DFT results

r2SCAN+rVV10 predicts that CdPb3S4 (Pm-3m) has a volume per atom of 24.8 Å³ per atom. r²SCAN predicts that ZrTi5 (P-62m) has a volume per atom of 18.3 Å³ per atom.